Simulation summary

Sc2CrO6 (No. 21) / r²SCAN / mean atomic volume 15.8 Å^3/atom
CaC (No. 12) / r²SCAN / net magnetization 0.00 μB/atom